According to DFT (r2SCAN), CrBiO3 (R-3c) (remark: not the ground state) has a mean electron effective mass of 0.50 electron masses.